Simulation summary

With GGA-PBEsol, we obtain for the (1-10) triclinic V5Se8 surface [P-1] a specific surface energy of 0.56 J m⁻².
With r²SCAN+rVV10, we obtain for trigonal La3AsP2 [P-3m1] a shear modulus μ of 47 GPa and a Young's modulus of 117 GPa.